Simulation summary

With LAK on r²SCAN geometries, we obtain for a Ga atom (bonded to 4 O; 3.40 Å from the defect) at an O vacancy holding one H (charge +1; as H on metal; the missing O was bonded to 2 In and 1 Zn; nearest metals In at 2.0 Å, In at 2.2 Å, Zn at 2.6 Å, Ga at 3.4 Å and Ga at 3.6 Å) in amorphous InGaZnO4 (remark: such values missed their lab check; a learned potential made the glass; includes a lasting rearrangement of the glass; the sign means little, as η is near 1) a NQCC C_Q for Ga-71 of -14.8 MHz.